Computed values

## O vacancy near the interface of amorphous HfO2 on monolayer WSe2, distance to interface 2 = 1.5 Å, in a-HfO2, Hf coordination number 3
HISS results
remark: one site in one model; shallow levels aren't counted; a nearby site is lower; a lower state of another sort isn't counted; a lower structure may be missing
stable charge state q for all Fermi levels in the gap of the WSe2 monolayer: 2 e